Simulation summary

compound & space group & system & theory & vacuum work function [eV] & experimental value \\
\hline
LiAu7 & Fm-3m & (110) surface & r²SCAN & 4.77 & - \\
epsilon1-Cu3Ge(2 0 1) slab & Pmmn & - & r²SCAN & 4.59 & Cu3Ge (ε1, orthorhombic, Pmmn): work function 4.47 eV (film, epitaxial on c-plane sapphire, average, calibrated against HOPG, KPFM) \\
Ca5Sm2Rh(0001) slab & R-3m & - & r²SCAN & 2.76 & - \\
FeNi3B2(1 1 0) slab & Fmm2 & - & r²SCAN & 4.57 & - \\
YAl3Ge3(11-26) slab & R-3 & - & r²SCAN & 3.53 & - \\
SrLa3Mn4Sn4(0 0 1) slab & P4/nmm & - & r²SCAN & 1.93 & - \\
Fe2CoNi(1 1 0) slab & Pmmm & - & r²SCAN & 4.78 & - \\
Zr5Zn4(1 0 9) slab & I4/mmm & - & r²SCAN & 4.11 & - \\
Mn2Co4InSn & R-3m & (11-23) surface & r²SCAN & 4.24 & - \\
ZrNb7 & R-3m & (01-12) surface, another cut & r²SCAN & 4.46 & - \\
La2MgBi(2 1 1) slab & Fm-3m & - & r²SCAN & 2.88 & - \\
LiZrSe2 & Fd-3m & (100) surface & r²SCAN & 3.51 & - \\
Pb4Bi3(10-11) slab & P63/m & - & r2SCAN+rVV10 & 3.91 & - \\
TmH2(1 1 1) slab & Fm-3m & - & PBEsol & 3.06 & - \\
Sc2TaB6(21-31) slab & P6/mmm & - & r²SCAN & 3.67 & - \\
GeIrTe(1 1 0) slab & P213 & - & r2SCAN+rVV10 & 4.80 & - \\
Cs2Au3Br(11-22) slab & P-3m1 & - & r2SCAN+rVV10 & 2.81 & - \\
Nb2Ni(1 1 5) slab & Fmmm & non-spin-polarized & r²SCAN & 4.21 & - \\
VO2 & Pbcn & (100) surface & r²SCAN & 7.16 & VO2 (P21/c): work function 4.81 eV \\
Hf2SiN4(1 0 0) slab & Fd-3m & - & r²SCAN & 4.74 & - \\
Ga3B19N16(0001) slab & P-3m1 & - & r²SCAN & 4.24 & - \\
CaFeH3 & Pm-3m & (111) surface & r²SCAN & 3.15 & - \\
CsAu2Cd2(1 0 3) slab & I4/mmm & - & r2SCAN+rVV10 & 3.18 & - \\
Sc2Si3(1 0 0) slab & Fdd2 & - & r²SCAN & 3.60 & - \\
Ti5SiSb2(1 0 1) slab & I4/mcm & - & r²SCAN & 3.81 & - \\
WTe(12-30) slab & P63/m & - & r2SCAN+rVV10 & 5.02 & - \\
YCu2Zn(10-12) slab & P63/mmc & - & r²SCAN & 3.58 & - \\
Mg2Ga4Sn(1 1 2) slab & I4/mmm & - & r²SCAN & 4.35 & - \\
hexagonal TaB2(11-22) slab & - & - & r²SCAN & 4.29 & TaB2 (P6/mmm): work function 4.06 eV (extrapolated to 0 K from linear high-temperature dependence) \\
Pd6Zn5(1 1 0) slab & I4/mmm & - & r²SCAN & 4.53 & - \\
ZrTi2(30-31) slab & P6/mmm & - & r²SCAN & 3.20 & - \\
Ta6AlSn & Pm-3 & (321) surface & PBEsol & 4.06 & - \\